Calculated properties

SbSiTe₃ [R-3, no. 148], carriers: electrons, per-atom: 0.02 / r2SCAN / r2SCAN superconducting transition temperature at a doping of 0.02 electrons per atom: 1.2 K / r2SCAN-based critical temperature for superconductivity in anisotropic theory under n-type doping of 0.02 electrons per atom: 1.3 K / electron-phonon coupling strength calculated with r2SCAN for 0.02 added electrons per atom: 0.53 / logarithmic average phonon frequency ω_log at a doping of 0.02 electrons per atom in r2SCAN: 7.8 meV